First-principles data

Calculations on Sn substituting for Ga (site 1 of 7) in Ga7AlP2Sb6 (R3m) (3.57% Sn) with GGA-PBEsol yield a calculated gap between filled and empty levels of 0.000 eV.

Calculations on a Cd dopant on a Bi site in Zr₂BiAs (P6₃/mmc) (1 in every 8 substituted) with BEEF-vdW (remark: doubtful: it includes the strain energy of another functional's geometry) yield a substitution energy of 1.46 eV.